DFT results

1. α-cristobalite SiO2(101) at a coverage of 4.9 Cl nm⁻², reaction HfCl4 → HfCl3* + Cl* (opening one of the surface's Si-O bonds), surface cell area 1.63 nm², p = 10 Pa: transition-state theory on r2SCAN+rVV10 (remark: this method missed its lab check on sticking probabilities) Arrhenius activation energy of the surface reaction starting from the adsorbed state at 250 °C 2.42 eV, log10 of the pre-exponential factor for the reaction from the adsorbed state in s⁻¹ at 250 °C 11.6, base-10 logarithm of the unimolecular rate constant from the adsorbed state in s⁻¹ at 250 °C -11.8, log10(k_rev/s⁻¹) at 250 °C 7.0, log10(r_fwd / s⁻¹) per site at 250 °C, reverse reaction neglected -21.6
2. H-covered Si(001)-2×1, strained by −3.0% in its plane, reaction SiH2(g) + H* → SiH3* (insertion in a surface bond) at a surface Si atom, 2.22 nm² cell: ωB97M-V//r2SCAN+rVV10 (remark: not checked against measurements; a structure isn't fully relaxed) reactant adsorption energy (negative if bound) -0.93 eV, product energy referenced to the separated reactants -2.68 eV
3. hydrogenated amorphous silicon carbonitride (SiCN:H) with 39% H (modelled as Si36N22C28H54), reaction Si-H + HCl → Si-Cl + H2 of one molecule with one Si-H bond, mean over 3 typical bonds: PBE0-D3(BJ) on r2SCAN+rVV10 geometries (remark: the same calculation in r2SCAN+rVV10 missed its lab check on reaction energies; the glass is a bond-switching model) final-state energy relative to the free reactant molecule and pristine glass (by-product in the gas phase, negative if exoergic) -0.95 eV
4. β-Si3N4(0001) surface with 6.0 NH2 and 6.0 NH groups per nm², N atom (in C2H10HfN3; bonded to 2 H and Hf; one of 2 alike) of the adsorbed product of the step N-Hf(NH2)(NMe2)2* + NH3 → N-Hf(NH2)2(NMe2)* + HNMe2 (earlier: Hf(NMe2)4 binds at N-H and loses NMe2 as HNMe2, then NH3 replaces the grafted group's NMe2 with NH2, releasing HNMe2), adsorbed at a surface density of 0.67 × 10¹⁴ per cm²: HSE06 ΔSCF on r2SCAN+rVV10 geometries (remark: its lab check passed, but had no case like this; the product may have lower forms) N 1s XPS binding energy referred to the vacuum level of the surface before adsorption and calibrated to a single measured peak 401.00 eV, EB(N 1s) − EB(substrate N 1s) 0.56 eV
5. P42/nmc-phase HfO2 whose cation sites are 6.25% La and whose O sites are 1.56% vacant, the vacancies compensating the dopant, epitaxial constraint: polar phase (111), biaxial strain -2%, orientation of lowest energy for this phase, 1 SQS, Hf30La2O63: r2SCAN+rVV10 (remark: not checked against measurements; the tetragonal cell is distorted, and is tetragonal only on average) shortest edge length of the pseudo-cubic unit cell 5.079 angstrom, intermediate pseudo-cubic cell parameter 5.100 angstrom, longest pseudocubic axis 5.153 angstrom
6. gas-phase dissociative electron attachment e⁻ + c-C4F8O → C4F7O⁻ (SMILES F[C]1OC(F)(F)C(F)(F)C1(F)F) + F, parent molecule: octafluorotetrahydrofuran: PBE0-D3(BJ)//ωB97X-D3(BJ) (remark: not checked against measurements) thermochemical threshold at 0 K 2.99 eV
7. a-InGaZnO4 at a low density of 5.53 g/cm³, O atom (bonded to 3 In; 3.96 Å from the defect) at interstitial H (charge -1; as a hydroxyl; nearest metals In at 2.5 Å, In at 2.7 Å, Ga at 2.9 Å, In at 3.0 Å and Ga at 3.0 Å): r2SCAN meta-GGA (remark: such values missed their lab check; a learned potential made the glass; it may ionize in a larger cell; metals trap two of the electrons, and in HSE06 such forms are almost never as stable as charge +1) C_Q(¹⁷O) 4.62 MHz, EFG asymmetry parameter η 0.58
8. aqueous cleavage of the Si-O bond of Si(CH=CH2)(OH)2-OSiH3 (a cluster model of a low-k film or a silane's monolayer) by acid hydrolysis with H3O⁺, microsolvated by 3 extra waters, 1 mol/L etchant, direct reaction without forming an adduct, not the most favorable path found: PBE0-D3(BJ)/SMD//B3LYP-D4 (remark: this method missed its lab check; probably too high, as the hydronium must stay beside the bond) Gibbs free energy barrier at 25 °C (largest rise from the reactants or any preceding minimum) 101.0 kJ/mol